Simulation summary

1. Cs2AuBr in P4/mmm, on the lattice of Cs2AuCl: GGA-PBEsol (remark: without LO-TO splitting) highest phonon wavenumber at q = 0 (without LO–TO splitting) 90 1/cm
2. CuAlSTe in #9, +2% biaxial strain in the (001) plane: evGW@r²SCAN calculated E<sub>g</sub> (direct) 2.181 eV
3. ordered HgS0.25Se0.25Te0.5 in P3m1, #156: M08-HX calculated bandgap energy 1.8 eV
4. SrIn<sub>4</sub> in #139: HSE06 hybrid DFT (remark: without LO-TO splitting) highest phonon wavenumber at q = 0 (without LO–TO splitting) 176 1/cm
5. Hf<sub>2</sub>Ti<sub>2</sub>N<sub>4</sub>SO in #38: HISS+SOC (remark: doubtful) electron effective mass 0.39 m₀
6. TiReSSe<sub>3</sub> in #156: BEEF-vdW V/N 22 Å^3/atom
7. MnCo<sub>2</sub>Sn<sub>3</sub> in #65, +1% biaxial strain in the (100) plane: HSE06 hybrid DFT (remark: doubtful: it relaxed to a cell whose proportions differ from the given one's by over 8%) magnetic moment 1.2 Bohr magnetons per atom
8. Ca2Cu2AsSb in P-6m2: r2SCAN meta-GGA (remark: doubtful) lowest optical-branch frequency at the BZ center (negative for an imaginary mode) 64.68 1/cm